## K4LiCuAsBi in Cm
HSE06 results
average Bi-site bond length (2 nearest neighbors): 2.675 Å